First-principles data

We ran scalar-relativistic ωB97M-V on a free pair of neutral sodium and rhodium atoms (lowest-lying state found, classical elastic scattering, repulsive part of the interaction, vs. relative kinetic energy) (remark: not checked against measurements) and found that its momentum-transfer cross section at 100 eV is 3.34 Å², its momentum-transfer cross section at 300 eV is 1.98 Å², its momentum-transfer cross section at 1000 eV is 0.983 Å² and its momentum-transfer cross section at 3000 eV is 0.466 Å². We ran ωB97M-V/C-PCM//B3LYP-D4 on the solution reaction H2O + Zr(OH)3(OHf(OH)3) → Hf(OH)4 + Zr(OH)4 (solvent: water) (undissociated solutes at 1 mol L⁻¹ in pure water, no explicit solvent molecules) (remark: checked against only a few measurements) and found that its Gibbs free energy of reaction at 25 °C is -0.4 kJ/mol.